DFT results

monoclinic Ni5Cu6 intermetallic [C2/m], (001) surface, 10.7 Å thick film; r2SCAN; surface energy σ: 2.3 J/m²
monoclinic titanium vanadium chromium carbide (Ti3V2CrC6) [C2/m], substitutional Hf on the Ti site (site 1 of 2), substitution level 1/6; PBEsol (remark: doubtful); lattice parameter along the a axis: 15.45 Å; cell parameter along the b axis: 2.982 Å; c: 5.178 Å; average distance from the dopant site to its 6 nearest neighbors: 2.194 Å; volumetric strain based on volume per atom: 2.351 %